At the MACE-MPA-0 (machine-learned potential) level, Cd₅Be₃Se₄Te₄ (space group R3m) shows a shear modulus (Hill average) of 14.25 GPa, a Young's modulus (Hill average) of 38.76 GPa, an elastic constant C11 of 61.64 GPa, an elastic constant C12 of 35.84 GPa, an elastic constant C13 of 31.62 GPa and an elastic constant C33 of 101.1 GPa.
According to GGA-PBEsol, Ta₃V₂W (space group Cmmm) has a volume of 15.8 Å³/atom.
At the HSE06+D3 level, NBrCl (space group P1̄) (+1.6% (100) biaxial strain) (remark: without LO-TO splitting) shows a top optical phonon of 2547 cm-1.
According to DFT-LDA, ordered In₀.₂₅Ga₀.₇₅N (space group Cm) (remark: doubtful: it includes the strain energy of another functional's geometry) has an energy of mixing from InN and GaN in the P63mc structure of 51.21 meV/atom.
According to DFT-LDA, ordered InSiTe₁.₅S₁.₅ (space group Cm) (remark: doubtful: it includes the strain energy of another functional's geometry) has an energy of formation of -0.41 eV/atom.
According to GGA-PBEsol, magnesia (MgO) (+1.6% uniaxial deformation along [110], cell otherwise fixed) has an energy relative to the unstrained cell of 2.424 meV/atom and a uniaxial stress, positive in tension of 5.100 GPa.
At the r²SCAN+D3(BJ)-ATM level, YLu₃O₈ (space group Cm) shows a mean electronic relative permittivity of 3.947 and a long-wavelength refractive index (mean over directions) of 1.987.
According to r2SCAN meta-GGA, La₂AuAg₃ (space group Pmm2) (P = 3 GPa) has a density of states within about 0.2 eV of the Fermi level of 0.799 states/eV per atom.
At the HSE06 hybrid DFT level, zinc-blende SiGe (space group F-43m) (+1.5% biaxial strain in the (111) plane, other dimensions held) shows a calculated band gap of 1.09 eV. As measured, Si0.5Ge0.5 (alloy, amorphous) has an optical gap of 1.45 eV (film, hydrogenated a-Si,Ge:H, about 50 at.% Ge, glow discharge, Tauc plot).
According to mBJ, anatase titania ([100], [001] shear strain component = +1.5%) has a calculated smallest direct gap of 3.520 eV. In the lab, unstrained TiO2 (anatase, I41/amd) shows a smallest direct gap of 3.5 eV.
According to HISS, CGe12Si3 (space group P3m1) has a volume of 20.6 Å³/atom.
According to GGA-PBEsol, Ga3P2Sb (space group P-4m2) has a volume of 22.7 Å³/atom.